DFT results

With PBE, we obtain for CrF2 (P21/c) (+1.5% uniaxial strain along [100]) (remark: doubtful) a hole effective mass (harmonic mean over directions) of 6.698 m_0.
With PBE, we obtain for ordered Sn0.5Ge0.5O2 (Pmn21) a hole effective mass (harmonic mean over directions) of 1.499 m_0.